Within r²SCAN+rVV10, a free-standing (001) film of 2 cation layers cut from polar orthorhombic (Pca21) Hf0.5Zr0.5O2 (polar axis c, Hf and Zr in alternate planes, with 2 H2O taken up on each face and 1 × (H⁺ taken off on the positive face and H⁺ added on the negative face) per 26 Å² cell) (remark: not checked against measurements; rough, as the bare film leaves this phase) is found to have a reaction energy per cell of the bare film taking up H2O (negative when exothermic) of -5.986 eV.
Within r²SCAN on r²SCAN+rVV10 geometries, a polar o-phase (Pca21) HfO2 (100) film with 2 layers of metal ions and vacuum on both sides (polar c axis, 2 O replaced with F (2 F per O) on each face of a 25 Å² surface cell) (remark: not checked against measurements; rough, as the bare film leaves this phase) is found to have a ΔE per O → 2 F exchange vs. the bare slab (HF in, H2O out, negative if favorable) of -2.136 eV.
Within LDA on r²SCAN+rVV10 geometries, a free-standing (001) film of 3 cation layers cut from polar orthorhombic (Pca21) ZrO2 (polar axis c, with 1 × (F⁻ added on the positive face and O replaced by F on the negative face) per 27 Å² cell) (remark: not checked against measurements; rough, as the bare film leaves this phase) is found to have a total-energy change from the pristine slab per charge pair introduced at the surfaces, with HF as reactant and H2O as product (negative = exothermic) of -1.959 eV.